Calculated properties

crystal & symmetry & system & functional & result \\
\hline
CaY & Pm$\bar{3}$m & -3% uniaxial strain along [110], other dimensions held & PBE & D(E) averaged from about 0.2 eV below to about 0.2 eV above E$_F$ 1.636 states/eV per atom; average Fermi velocity 2.351 10⁵ m/s; energy difference ΔE with respect to the unstrained lattice 5.673 meV/atom; longitudinal stress in uniaxial tension (+) or compression (−) -1.719 GPa \\
Pt$_2$IrIn & P4/mmm & - & WC & D(E) averaged from about 0.2 eV below to about 0.2 eV above E$_F$ 0.718 states/eV per atom; average Fermi velocity 4.772 10⁵ m/s \\